Calculations on an O atom (neighbours Ga at 1.80 Å (which has 4 O), Ga at 1.92 Å (6 O), Zn at 1.95 Å (4 O)) in amorphous gallium zinc oxide with an atomic Ga:Zn ratio of 5:1 (quenched sample no. 7, free of defects) with HSE06 ΔSCF on r2SCAN geometries (remark: not checked against measurements; a learned potential made the glass) yield a core-level O 1s binding-energy shift (relative to its element's mean in the defect-free film) of -0.36 eV.

Calculations on an O atom (bonded to 2 H, and to Zr of the surface; donating an H bond to O) of intact adsorbed H2O on clean monoclinic ZrO2(-111) surface (surface coverage 0.75 nm⁻²) with HSE06 ΔSCF on r2SCAN+rVV10 geometries (remark: not checked against measurements; at best metastable, as a reacted form is lower) yield a core-level O 1s binding-energy shift (relative to O bonded to 2 H in gaseous H2O) of -1.69 eV.

With LAK ΔSCF on r2SCAN geometries, we obtain for an O atom (of a hydroxyl; neighbours In at 2.21 Å (which has 5 O), In at 2.24 Å (6 O), In at 2.25 Å (6 O); H at 0.970 Å; 0.97 Å from the defect) at an O vacancy holding two H (charge +2; as one H on metal and a hydroxyl; the missing O was bonded to 3 In and 1 Ga; nearest metals In at 2.1 Å, Ga at 2.2 Å, In at 2.2 Å, In at 2.5 Å and In at 3.4 Å) in amorphous indium gallium oxide with an atomic In:Ga ratio of 3:1 (remark: a learned potential made the glass; without the cell's charged background, about 0.2 eV higher per unit of positive charge) a core-level O 1s binding-energy shift (relative to its element's mean in the defect-free film) of 2.34 eV.

Calculations on a substitutional Ba impurity at the Hf site complexed with a substitutional Ti impurity at the Hf site (Ba_Hf–Ti_Hf) in m-hafnium dioxide (charge -2, atom: O with 1 Ti at 1.76 Å, 1 Hf at 2.11 Å and 1 Ba at 2.43 Å, 1.8 Å from the defect) with PBEsol ΔSCF on r2SCAN geometries (remark: such values missed their lab check) yield a core-level O 1s binding-energy shift (relative to the same site in the perfect crystal) of -0.50 eV and a core-level O 1s binding-energy shift (relative to the mean over O's sites in the perfect crystal) of -0.74 eV.

With LAK ΔSCF on r2SCAN geometries, we obtain for an O atom (neighbours Ga at 1.83 Å (which has 5 O), Ga at 1.92 Å (5 O), Ga at 1.93 Å (5 O); 2.35 Å from the defect) at interstitial H (charge -1; as H on metal; nearest metals Ga at 1.6 Å, Ga at 2.0 Å, Ga at 2.7 Å, Ga at 2.9 Å and Ga at 2.9 Å) in amorphous Ga2O3 (remark: not checked against measurements; a learned potential made the glass; usually not the lowest form at this charge; without the cell's charged background, about 0.2 eV higher per unit of positive charge) a core-level O 1s binding-energy shift (relative to its element's mean in the defect-free film) of -0.73 eV.

With r2SCAN ΔSCF, we obtain for an O atom (of a hydroxyl; neighbours In at 2.26 Å (which has 6 O), Zn at 2.34 Å (5 O), Zn at 2.42 Å (5 O), In at 2.64 Å (6 O); H at 0.968 Å; 0.97 Å from the defect) at interstitial H (charge -1; as a hydroxyl; nearest metals In at 2.5 Å, Zn at 2.6 Å, In at 2.7 Å, In at 2.7 Å and Zn at 2.8 Å) in amorphous 1:2:1 indium-gallium-zinc oxide (remark: a learned potential made the glass; it may ionize in a larger cell; metals trap two of the electrons, and in HSE06 such forms are almost never as stable as charge +1; includes a lasting rearrangement of the glass; without the cell's charged background, about 0.2 eV higher per unit of positive charge) a core-level O 1s binding-energy shift (relative to its element's mean in the defect-free film) of 0.04 eV.

With r2SCAN ΔSCF on HSE06 geometries, we obtain for an O atom (bonded to 1 H at 0.99 Å, 1 Al at 1.99 Å, 1 Zn at 2.07 Å and 1 In at 2.39 Å; bonded to the added H; 0.7 Å into the amorphous In3GaZn2O8 from the interface) at an In vacancy with added 2 H (charge +1; 1.5 Å into the amorphous In3GaZn2O8 from the interface) in a stack of a-Al2O3/a-In3GaZn2O8 stack (remark: atoms' shifts narrowly missed their lab check; one small model of the interface; includes a wider rearrangement of the stack) a core-level O 1s binding-energy shift (relative to the mean line inside the amorphous In3GaZn2O8 without the defect) of 1.44 eV.

Calculations on an O atom (of a hydroxyl; neighbours Ga at 1.92 Å (which has 4 O), Ga at 2.17 Å (5 O), In at 2.37 Å (6 O); H at 0.994 Å; 0.99 Å from the defect) at interstitial H (charge +1; as a hydroxyl; nearest metals Ga at 2.2 Å, Ga at 2.5 Å, In at 2.7 Å, In at 2.8 Å and Ga at 2.8 Å) in amorphous indium gallium oxide with an atomic In:Ga ratio of 2:1 with LAK ΔSCF on r2SCAN geometries (remark: a learned potential made the glass; without the cell's charged background, about 0.2 eV higher per unit of positive charge) yield a core-level O 1s binding-energy shift (relative to its element's mean in the defect-free film) of 1.77 eV.

Calculations on an O atom (of a hydroxyl; neighbours In at 2.23 Å (which has 5 O), In at 2.27 Å (6 O), In at 2.42 Å (6 O); H at 0.993 Å; 0.99 Å from the defect) at interstitial H (charge -1; as a hydroxyl; nearest metals In at 2.6 Å, In at 2.7 Å, In at 2.7 Å, In at 2.8 Å and In at 2.9 Å) in amorphous In2O3 with HSE06 ΔSCF on r2SCAN geometries (remark: a learned potential made the glass; it may ionize in a larger cell; metals trap two of the electrons, and in HSE06 such forms are almost never as stable as charge +1; includes a lasting rearrangement of the glass; without the cell's charged background, about 0.2 eV higher per unit of positive charge) yield a core-level O 1s binding-energy shift (relative to its element's mean in the defect-free film) of 0.58 eV.

Calculations on an O atom (bonded to 1 C at 1.45 Å and 1 Si at 1.63 Å with an angle of 118°; 2.6 Å from the defect's centre; 1.0 Å into the amorphous SiO2 from the interface) at a Si dangling bond (backed by three C) (charge -1; 0.2 Å into the 4H-SiC from the interface) in a stack of SiO2 on 4H-SiC(1-100) with r2SCAN ΔSCF on HSE06 geometries (remark: atoms' shifts narrowly missed their lab check; one small model of the interface) yield a core-level O 1s binding-energy shift (relative to the same atom without the defect) of -1.18 eV.

Calculations on an O atom (neighbours In at 2.14 Å (which has 6 O), In at 2.17 Å (5 O), In at 2.20 Å (6 O), Zn at 2.38 Å (5 O); 2.68 Å from the defect) at interstitial H (charge -1; as H on metal; nearest metals Zn at 1.7 Å, In at 1.9 Å, Zn at 2.6 Å, In at 3.2 Å and In at 3.3 Å) in amorphous 5:1:3 indium-gallium-zinc oxide with HSE06 ΔSCF on r2SCAN geometries (remark: not checked against measurements; a learned potential made the glass; usually not the lowest form at this charge; includes a lasting rearrangement of the glass; without the cell's charged background, about 0.2 eV higher per unit of positive charge) yield a core-level O 1s binding-energy shift (relative to its element's mean in the defect-free film) of -0.78 eV.

Calculations on an O atom (neighbours Ga at 1.83 Å (which has 4 O), Zn at 1.92 Å (4 O), Zn at 1.92 Å (4 O); 3.45 Å from the defect) at an O vacancy (charge +2; the missing O was bonded to 4 Zn; nearest metals Zn at 2.2 Å, Zn at 2.5 Å, Zn at 2.6 Å, Ga at 3.3 Å and Ga at 3.6 Å) in amorphous In-Ga-Zn oxide (In:Ga:Zn = 1:1:2) with HSE06 ΔSCF on r2SCAN geometries (remark: not checked against measurements; a learned potential made the glass; without the cell's charged background, about 0.2 eV higher per unit of positive charge) yield a core-level O 1s binding-energy shift (relative to its element's mean in the defect-free film) of 0.03 eV.